Q: What does DFT (PBEsol) give for Ni_Al (10-fold site) in Al3Zr2 (Fdd2, no. 43) (substituted fraction x = 1/18)?
A: The density of states within about 0.4 eV of the Fermi level is 0.644 states/eV per atom.

Task: estimate the DFT (LDA) result for Zn replacing B (site 1 of 6) in B8N3P4As (Pmm2) (with 6.25% zinc).
Answer: computed gap between filled and empty levels 0.000 eV

Task: estimate the DFT (r2SCAN) result for a (101)-oriented GaFe5Ti4 surface (P4/mmm, no. 123) (film thickness 5.7 Å) (remark: doubtful).
Answer: work function 3.69 eV

Task: estimate the DFT (LDA) result for MgCu2SiSe3Te (Cm).
Answer: computed smallest direct gap 0.492 eV

Task: estimate the r2SCAN+rVV10 result for SrMn2Sb2 (P-3m1).
Answer: computed widest gap near the Fermi level 0.382 eV and computed gap between filled and empty levels 0.382 eV

Q: What does r2SCAN+D3(BJ) give for AuAgCs2F6 (I4/mmm, no. 139)?
A: The computed band gap is 1.06 eV.

Task: estimate the SG4 result for Ni substituting for Pt in Pt6Ga8Ge (R-3) (1 in 12).
Answer: density of states within about 0.4 eV of the Fermi level 0.230 states/eV per atom

Task: estimate the MACE-MPA-0 (machine-learned potential) result for IrCo3Ni (R3m).
Answer: shear modulus (Hill average) 111.8 GPa, Young's modulus (Hill average) 288.0 GPa, elastic constant C11 429.8 GPa, elastic constant C12 171.1 GPa, elastic constant C13 116.0 GPa and elastic constant C33 380.9 GPa

Task: estimate the DFT (r2SCAN) result for Zn3Ca5 (Fmmm, no. 69).
Answer: lattice constant a 10.98 Å, lattice constant b 10.99 Å and lattice constant c 15.63 Å

Task: estimate the DFT (PBEsol) result for a (110)-oriented ordered Cd0.5Zn0.5S surface (Pmn21, no. 31) (film thickness 6.8 Å).
Answer: surface energy 0.39 J/m2

Task: estimate the r2SCAN+SOC result for a neutral P interstitial in In2Ga3P4As (Imm2) (30-atom cell, from the pure elements) (remark: doubtful: it includes the strain energy of another functional's geometry).
Answer: defect formation energy 2.91 eV

Q: What does HISS give for a (100)-oriented ordered ZnSn0.5Si0.5As2 surface (I-42m, no. 121) (film thickness 11.4 Å) (remark: doubtful: it includes the strain energy of another functional's geometry)?
A: The surface energy is 0.92 J/m2.

Q: What does DFT (PBEsol) give for Ti_i (q = 0) in Ti2PbCaO6 (Amm2, no. 38) (40-atom supercell)?
A: The largest shift of a host atom is 0.549 Å.

Task: estimate the EAM (force field) result for a (10-11)-oriented NiCo surface (P-3m1, no. 164) (film thickness 4.1 Å).
Answer: surface energy 3.78 J/m2

Task: estimate the DFT (r2SCAN) result for S_P in V2BaP2 (I4/mmm, no. 139) (substituted fraction x = 1/10).
Answer: density of states within about 0.4 eV of the Fermi level 0.620 states/eV per atom

Task: estimate the HISS result for P_O (site 3 of 3) in Cr3NaO8 (C2/m, no. 12) (substituted fraction x = 1/24).
Answer: computed widest gap near the Fermi level 2.304 eV, computed gap between filled and empty levels 2.304 eV, net spin moment of the cell 10 μB and largest spin moment on one atom 2.618 μB

When bulk TiSi (Pnma) is measured, the band gap is 0 eV (metallic, no gap).
Q: What does hybrid DFT (HSE06) give for a (110)-oriented FeB-type titanium monosilicide surface (film thickness 9.5 Å)?
A: The computed band gap is 0.00 eV.

Task: estimate the EAM (force field) result for CuNi3Fe2 (P4/mmm, no. 123) (remark: without LO-TO splitting).
Answer: top optical phonon 300 cm-1

Task: estimate the vdW-DF3-opt2 result for Al_Hf (q = 0) (next to 4 Al and 8 Hf) in ordered Hf3In0.5Al0.5 (P4/mmm, no. 123) (32-atom supercell).
Answer: density of states within about 0.4 eV of the Fermi level 0.860 states/eV per atom

Task: estimate the hybrid DFT (HSE06) result for a (001)-oriented beryllium diphosphide surface (P41212, no. 92) (film thickness 12.7 Å).
Answer: ionization energy 5.91 eV

Q: What does MACE-MPA-0 (machine-learned potential) give for a (11-20)-oriented Al5Ni surface (P-3m1, no. 164) (film thickness 7.0 Å)?
A: The surface energy is 1.09 J/m2.

Q: What does PET-MAD-S 1.6 (machine-learned potential) give for a neutral Ru-on-Au antisite in RuAuZn2 (P4/mmm) (32-atom cell, from the pure elements)?
A: The defect formation energy is 1.67 eV.

Q: What does PET-MAD-S 1.6 (machine-learned potential) give for a (11-20)-oriented Zn4BeS5 surface (R3m, no. 160) (film thickness 3.7 Å)?
A: The surface energy is 0.42 J/m2.

Q: What does PET-OMat-S (machine-learned potential) give for a (010)-oriented Pd2CoHf6 surface (Amm2, no. 38) (film thickness 6.9 Å)?
A: The surface energy is 1.40 J/m2.

Task: estimate the DFT (PBEsol) result for a (100)-oriented MgCs2Cl4 surface (I4/mmm, no. 139) (film thickness 7.6 Å).
Answer: ionization energy 5.62 eV

Q: What does DFT (r2SCAN) give for Sn2Ge5Si (Pm)?
A: The density of states within about 0.4 eV of the Fermi level is 0.046 states/eV per atom.

Task: estimate the DFT (r2SCAN) result for a (100)-oriented CdK2GeO4 surface (I-4, no. 82) (film thickness 14.7 Å).
Answer: computed band gap 2.61 eV

Q: What does DFT (LDA) give for the (101) surface of Zr2BiO2 (I4/mmm) (7.1 Å film) (remark: doubtful: the gap is so narrow that the bands may be crossed or inverted)?
A: The computed smallest direct gap is 0.438 eV.

Task: estimate the hybrid DFT (HSE06) result for a (001)-oriented RhRu5 surface (C2/m, no. 12) (film thickness 8.5 Å).
Answer: computed band gap 0.00 eV

Q: What does DFT (r2SCAN) give for v_La (q = 0) in Mn2LaBaS5 (P4/mmm, no. 123) (36-atom supercell) (remark: not the ground state)?
A: The density of states within about 0.4 eV of the Fermi level is 0.271 states/eV per atom, the spin polarisation near the Fermi level is 72.88 %, the net spin moment of the cell is 33.11 μB and the largest spin moment on one atom is 3.913 μB.

Q: What does DD-RSH-CAM give for Na_Cd (site 2 of 3) in InCd3ScO6 (R3m, no. 160) (substituted fraction x = 1/12) (remark: doubtful: the run may have ended in a false, metastable or unconverged electronic or spin state)?
A: The computed widest gap near the Fermi level is 2.061 eV, the computed gap between filled and empty levels is 0.000 eV, the net spin moment of the cell is 0.000 μB and the largest spin moment on one atom is 0.153 μB.

Task: estimate the DFT (r2SCAN) result for As_Ge (site 1 of 5) in Ge5Si7 (Pm, no. 6) (substituted fraction x = 1/10).
Answer: substitution energy 0.63 eV